Computed values

Compound  Space group  System  Functional  Result
RuZn6  Pm-3  -  DFT-r2SCAN  E_form 0.11 eV/atom
MgAlBO4  Pnma  -  DFT-r2SCAN  magnetic moment per atom 0.00 μ_B/atom
Lu4In2O9  P-3c1  gap: G0W0  G₀W₀@r²SCAN  minimum vertical gap from one-shot GW before the excitonic correction 5.25 eV
Na4NiO4  P-1  -  r²SCAN+U, Reuss's bound at 300 K  r2SCAN+U Reuss bulk modulus B_R at 300 K 52.2 GPa